Simulation summary

Calculations on interstitial C near the interface of SiO2 on Si3N4 (1.3 Å into the amorphous SiO2 from interface 2, bonded to 1 N + 1 O + 1 Si at charge +2, bonded to 1 O + 2 Si at charge -2) with r2SCAN meta-GGA (remark: one site in one model; shallow levels aren't counted; the defect moves or rebonds away from this site) yield a stable charge with the Fermi level at the VBM of amorphous Si3N4 of 0.00 e and a stable charge with the Fermi level at the CBM of amorphous Si3N4 of -2 e.